DFT results

Compound & Space group & System & Functional & Result & experiment \\
\hline
Sr2NiGa3 & Pmm2 & - & DFT-r2SCAN & R(450 nm) 41 %; R(550 nm) 61 %; R(633 nm) 64 %; R(650 nm) 64 % & - \\
Ga2Te3 (gallium sesquitelluride) & P21/c & - & r2SCAN+rVV10 & effective mass of electrons 1.00 mₑ & Ga2Te3 (α, cubic, F-43m): electron mass = 0.39 m_e \\
LiMn2SbO6 & R3 & 121Sb Mössbauer spectrum & DFT-r2SCAN & isomer shift at Sb nuclei (InSb standard) 7.50 mm/s; e²qQ for Sb -1.37 mm/s; electric field gradient (EFG) Vzz at antimony nuclei 3.12 ×10²¹ V/m²; asymmetry parameter of the electric field gradient at Sb 0.00 & - \\
InCrSbF6 & P1 & - & r2SCAN+U+rVV10 & Cr spin moment magnitude (with SOC) 3.00 μ_B; total spin magnetization with SOC 4.00 μB per formula unit & - \\